- orthorhombic Ba₂CuGa₇ [Cmm2, no. 35]: vdW-DF3-opt2 (remark: doubtful) D(E) averaged from about 0.4 eV below to about 0.4 eV above EF 0.359 states/eV per atom
- trigonal ZrTaSe₄ [P-3m1, no. 164]: r2SCAN+SOC D(E) averaged from about 0.4 eV below to about 0.4 eV above EF 0.357 states/eV per atom
- tetragonal Sc₂TiGa₉ [P4/mmm, no. 123]: DFT-LDA D(E) averaged from about 0.4 eV below to about 0.4 eV above EF 0.411 states/eV per atom
- MgZr12Al3 [P4/mmm]: r2SCAN meta-GGA D(E) averaged from about 0.4 eV below to about 0.4 eV above EF 0.842 states/eV per atom